Computed values

Crystal, Symmetry, Functional, Result
CaZn11Ge, C2/m, r²SCAN, maximum ρλ over the transport axes 18.7 ×10⁻¹⁶ Ω m²
potassium hexachloromanganate(II), Im-3m, r2SCAN+U+rVV10, 11 component of the elastic stiffness tensor in Voigt notation 31.0 GPa; 12 component of the elastic stiffness tensor in Voigt notation 7.7 GPa; 44 component of the elastic stiffness tensor in Voigt notation 9.5 GPa